monoclinic C<sub>5</sub>H<sub>10</sub>Br<sub>2</sub>O<sub>2</sub> in P2<sub>1</sub>/c by r²SCAN+rVV10 -> H–O nearest-neighbor distance 0.98 angstrom, C–H nearest-neighbor distance 1.09 angstrom, C–O nearest-neighbor distance 1.42 angstrom, C–Br nearest-neighbor distance 1.97 angstrom